Calculated properties

Li3TbTe3 (R-3) | r²SCAN | static relative permittivity: 12
strontium orthogermanate (P21/c) | r²SCAN | static relative permittivity: 12
Li2ZnGeS4 (I-4) | HSE06 | static relative permittivity: 7
rutile magnesium fluoride | r²SCAN | static relative permittivity: 5; vs measured: static permittivity 5.1 (ceramic, hot-pressed)
Cu2ZnSiSe3S (Cm) | r²SCANh | static relative permittivity: 9
Na3CuO2 (Ibam) | r²SCAN | static relative permittivity: 7
Ti3GeO8 (P2/m) | HSE06 | static relative permittivity: 114
low-temperature trivanadium pentoxide | r²SCAN+U, with PBEsol+U's ε∞ | static relative permittivity: 21
chalcopyrite lithium aluminum telluride | B3LYP | static relative permittivity: 8
LaCoTeO6 (P-31c) | r²SCAN+U | static relative permittivity: 14
BiMnVO5 (P-1) | r²SCAN+U, with HSE06's ε∞ | static relative permittivity: 16
TiNb3O6 (R-3) | HSE06 | static relative permittivity: 19
dicalcium aluminate (Ima2) | r²SCAN | static relative permittivity: 12
HfSnO4 (P2/c) | r²SCAN | static relative permittivity: 16
ordered Mg0.5Hg0.5Se (Pmn21) | r²SCAN+rVV10 | static relative permittivity: 13
LaBi7Ti6O24 (P1) | HSE06 | static relative permittivity: 86; vs measured: Bi3.5La0.5Ti3O12 (alloy): static permittivity 145 (ceramic, at 100 kHz)
AlTi2O5 (Cmc21) | r²SCAN+U, with HSE06's ε∞ | static relative permittivity: 16
BiGaTeO6 (P-31c) | r²SCAN | static relative permittivity: 24
CdGaSbTe (R3m) | HSE06 | static relative permittivity: 14
Cu2ZnSiSe2S2 (C2) | r²SCAN+rVV10 | static relative permittivity: 10
CaSc2O4 (Pnma) | r²SCAN | static relative permittivity: 20
alpha-lithia | r²SCANh | static relative permittivity: 7; vs measured: static permittivity 6 (at 7-15 GHz, before irradiation, microwave cavity perturbation)
Ba3La4O9 (R3) | PBE0 | static relative permittivity: 30
BaW2O6 (C2/m) | r²SCANh | static relative permittivity: 13